Cu1 Ni6 Os1 (P4/mmm, no. 123) by r2SCAN+rVV10 => density of states within about 0.2 eV of the Fermi level 1.149 states/eV per atom
SnSe (tin selenide) (P63mc, no. 186) by BEEF-vdW (remark: doubtful: it relaxed to a cell whose proportions differ from the given one's by over 8%) => theoretical smallest direct gap 0.370 eV [experiment: SnSe (orthorhombic, Pnma): smallest direct gap 1.2 eV (300 K)]
Mg2Nb2O7 (C2/m) by DFT-r2SCAN => hole mass (harmonic mean over directions) 1.514 m_e, median energy of the optical transitions 8.456 eV
Cs1 Na2 P1 (R-3m, no. 166), in the unit cell of CsNa2As by rMGGAC => mean electron mass 0.23 electron masses
C10H8N2S2 (P21/c, no. 14), pressurized to 1.5 GPa by GW (G₀W₀@r2SCAN) => theoretical smallest direct gap 4.817 eV
SnS2 (tin disulfide), 2D sheet, biaxial in-plane strain ε = -1.2% by PET-OMAD-S (machine-learned potential) => energy relative to the unstrained cell 3.085 meV/atom, mean in-plane stress, positive in tension -1.107 N/m
Al1 Co4 Ga1 La4 (C2, no. 5) by DFT-PBEsol => density 7.610 g/cm³, mean distance to the nearest neighbour 2.636 Å, lattice constant a 9.434 Å, lattice constant b 5.595 Å, lattice constant c 7.592 Å, β of the conventional cell 104.7 °
Au3 Co1 In3 Sn1 (Pmm2, no. 25), (001)-layered antiferromagnetic order by DFT-r2SCAN => net moment 0.0 μB per atom
Mo1 Ni1 Ru1 W1 (Pmm2, no. 25), +1.6% strain applied along the [010] axis by DFT (LDA) => theoretical band gap 0.0 eV
MoV3S4Se4 (P3m1) by r2SCAN+rVV10 (remark: doubtful) => energy of formation -0.9 eV per atom
L12 TiCo3, biaxial ε∥ = +3%, (110) plane by DFT (LDA) (remark: doubtful) => energy relative to the unstrained cell 28.38 meV/atom, mean in-plane stress, positive in tension 13.61 GPa
MoWIr6Ge8 (R3), at 8 GPa by DFT (LDA) => theoretical band gap 0.0 eV
Bi1 Cu2 Sn1 (P3m1, no. 156) by PET-OMat-S (machine-learned potential) => energy of formation 0.1 eV per atom
C3 N6 Y2 (C2/m, no. 12), biaxial ε∥ = -2.4%, (001) plane by DFT-HSE06 => theoretical band gap 3.5 eV
Ru2NiAl (Fm-3m) by DFT-r2SCAN => energy of formation -0.2 eV per atom
Co1 Mn4 Ta5 (P4/mmm, no. 123) by DFT-r2SCAN (remark: doubtful: two programs disagree under PBEsol) => density of states within about 0.2 eV of the Fermi level 0.279 states/eV per atom, largest spin moment on one atom 1.629 μB